Calculated properties

crystal  case  method  remark  charge state of lowest formation energy with EF at the silicon valence band edge [e]  defect charge state with the Fermi level at the Si conduction band edge [e]
interstitial Si near the interface of SiO2 on Si(001) (model 3)  interface 1, 5.4 Å deep in Si, 4 bonded Si neighbours when charged +2, 4 when charged -1  HSE  one site in one model; shallow levels aren't counted; the defect moves or rebonds away from this site; its depth differs with its charge  2  0.00